r²SCAN gives Nb₁₂PtSn₃ in Pmmm a ρλ along the worst axis of 28.6 ×10⁻¹⁶ Ω m². r²SCAN predicts that Ca₂ZnAl in P4/mmm has a ρλ along the worst axis of 16.4 ×10⁻¹⁶ Ω m². r²SCAN gives MgNi₆Sb in Pmm2 a ρλ along the worst axis of 30.5 ×10⁻¹⁶ Ω m². r²SCAN gives Pd₂Au₅Zn₅ in C2/m a ρλ along the worst axis of 14.4 ×10⁻¹⁶ Ω m². r²SCAN predicts that EuCo₂As₂ in I4/mmm has a ρλ along the worst axis of 17.8 ×10⁻¹⁶ Ω m² and a current spin polarization of 33 %. r²SCAN gives La₄ZnGe₃ in Pmm2 a ρλ along the worst axis of 95.1 ×10⁻¹⁶ Ω m² and a current spin polarization of 58 %. r²SCAN predicts that Zn3Al in C2/m has a ρλ along the worst axis of 7.81 ×10⁻¹⁶ Ω m². r²SCAN gives MgRh3In3 in R-3m a ρλ along the worst axis of 19.9 ×10⁻¹⁶ Ω m² and a current spin polarization of 9 %.